Computed values

Crystal	System	Method	Remark	Segregation energy from a substitutional site in bulk TiSi2 (negative if bound) [eV]
W replacing Ti at the Si-terminated 3C-SiC(111)/C54 TiSi$_2$(001) coincidence interface	substituting for Ti 3.4 Å from the interface plane, one solute atom per 0.59 nm², matched at 3:7 surface cells, rotated by 10.7°, SiC strained by 1.6% and 1%, with a the shortest axis and c the longest	r²SCAN	not checked against measurements; an idealized interface, with no sites tried inside the SiC	0.07